Computed values

Formula & Case & Method & Lowest optical phonon at the zone centre (negative if imaginary) [cm⁻¹] \\
\hline
GeSe & two-dimensional crystal & PET-OMAD-S (machine-learned potential) & 188.8 \\